isolated H2O molecule on free-standing 1L h-BN with a 4-atom pore formed by removing one N and its three nearest neighbours, whose 6 rim atoms are each bonded to one H
functional: transition-state theory on RPBE-D3(0) on r2SCAN+rVV10 geometries
remark: not checked against measurements; rough, by a factor of ten or more; no tunnelling
log10 of the rate of crossing the barrier through the sheet in s⁻¹ (per opening, from the gas at 1 bar, 25 °C): -6.8
log10 of the rate of crossing the barrier through the sheet in s⁻¹ (per opening, from the gas at 1 bar, 400 °C): -0.5